Computed values

With the study of adsorption in HSE06+D4 (starting from r2SCAN's structures), we obtain for the (103) face of Cu2LaGe2 [#139] an adsorption energy E_ads of COOH calculated using HSE06 with the D4 dispersion correction of -1.52 eV, an adsorption energy E_ads of HCOO calculated using HSE06 with the D4 dispersion correction of -2.67 eV and a ΔEad(COOH) − ΔEad(HCOO) from D4-corrected HSE06 of 1.146 eV.
Calculations on the (121) surface of BaNi2P4 [Immm] with the study of adsorption in HSE06+D4 (starting from r2SCAN's structures) yield an adsorption energy E_ads of COOH calculated using HSE06 with the D4 dispersion correction of -0.96 eV, a ΔEad(COOH) − ΔEad(HCOO) from D4-corrected HSE06 of 0.69 eV and an adsorption energy E_ads of HCOO calculated using HSE06 with the D4 dispersion correction of -1.65 eV.
With the study of adsorption in HSE06+D4 (starting from r2SCAN's structures), we obtain for the (010) face of Al2AuTh [#63] an adsorption energy E_ads of COOH calculated using HSE06 with the D4 dispersion correction of -1.69 eV, an adsorption energy E_ads of HCOO calculated using HSE06 with the D4 dispersion correction of -3.16 eV and a ΔEad(COOH) − ΔEad(HCOO) from D4-corrected HSE06 of 1.47 eV.
Calculations on the (100) face of Al4Ag8Sr [#139] with the study of adsorption in HSE06+D4 (starting from r2SCAN's structures) yield an adsorption energy E_ads of COOH calculated using HSE06 with the D4 dispersion correction of -1.52 eV, a ΔEad(COOH) − ΔEad(HCOO) from D4-corrected HSE06 of 1.17 eV and an adsorption energy E_ads of HCOO calculated using HSE06 with the D4 dispersion correction of -2.69 eV.
Calculations on the (101) face of Al7Ag5Ca [#44] with the study of adsorption in HSE06+D4 (starting from r2SCAN's structures) yield an adsorption energy E_ads of COOH calculated using HSE06 with the D4 dispersion correction of -1.61 eV.
Calculations on the (210) surface of LaNi9Si2 [I41/amd] with the study of adsorption in HSE06+D4 (starting from r2SCAN's structures) yield an adsorption energy E_ads of COOH calculated using HSE06 with the D4 dispersion correction of -2.54 eV, a ΔEad(COOH) − ΔEad(HCOO) from D4-corrected HSE06 of 0.31 eV and an adsorption energy E_ads of HCOO calculated using HSE06 with the D4 dispersion correction of -2.84 eV.
With the study of adsorption in HSE06+D4 (starting from r2SCAN's structures), we obtain for the (11-21) face of ZnNiLa [#189] an adsorption energy E_ads of COOH calculated using HSE06 with the D4 dispersion correction of -2.61 eV, a ΔEad(COOH) − ΔEad(HCOO) from D4-corrected HSE06 of 0.74 eV and an adsorption energy E_ads of HCOO calculated using HSE06 with the D4 dispersion correction of -3.35 eV.
With the study of adsorption in HSE06+D4 (starting from r2SCAN's structures), we obtain for the (0001) face of Cu9Sc2Ca [#166] an adsorption energy E_ads of COOH calculated using HSE06 with the D4 dispersion correction of -1.73 eV, a ΔEad(COOH) − ΔEad(HCOO) from D4-corrected HSE06 of 1.08 eV and an adsorption energy E_ads of HCOO calculated using HSE06 with the D4 dispersion correction of -2.81 eV.
With the study of adsorption in HSE06+D4 (starting from r2SCAN's structures), we obtain for the (001) face of Ag5Cu [#123] (remark: on one of two sides that nearly tie) an adsorption energy E_ads of COOH calculated using HSE06 with the D4 dispersion correction of -0.17 eV, a ΔEad(COOH) − ΔEad(HCOO) from D4-corrected HSE06 of 1.00 eV and an adsorption energy E_ads of HCOO calculated using HSE06 with the D4 dispersion correction of -1.17 eV.
With the study of adsorption in HSE06+D4 (starting from r2SCAN's structures), we obtain for the (112) surface of CaZnAl3 [I4mm] an adsorption energy E_ads of COOH calculated using HSE06 with the D4 dispersion correction of -1.76 eV, a ΔEad(COOH) − ΔEad(HCOO) from D4-corrected HSE06 of 1.26 eV and an adsorption energy E_ads of HCOO calculated using HSE06 with the D4 dispersion correction of -3.02 eV.